DFT results

HISS run on IGZO in P2/m, N atom occupying an O lattice site (NO), ordered-cation cell, O site, neighbours 3 In + 1 Zn, d_avg = 2.12 Å, M = 1 μB (q = +4), M = 2 μB (q = +3), metastable at q = +3 (remark: it has rearranged away from the named sites; one charge is never the lowest (negative U); an unsure charge correction; this method missed its lab check) finished: (+4/+3) CTL above the VBM = 3.14 eV, (+4/+3) CTL below the CBM = 0.90 eV